Computed values

Formula	Symmetry	Method	Result
trigonal GaCmTeO6	P-31c, No. 163	r²SCAN	electron DOS effective mass 0.44 m0; effective DOS N_c (T = 300 K) 7.3e+18 cm⁻³; energy difference from the first conduction band to the next with the same spin 0.75 eV; effective mass of holes 11 m0; effective hole mass for density of states calculations 16 m0; N_v at 300 K 1.7e+21 cm⁻³
triclinic Ta2BaF12	P1, No. 1	r²SCAN	electron DOS effective mass 22 m0; effective DOS N_c (T = 300 K) 2.7e+21 cm⁻³; energy separation to the next conduction band 0.06 eV; effective mass of holes 30 m0; effective hole mass for density of states calculations 21 m0; N_v at 300 K 2.4e+21 cm⁻³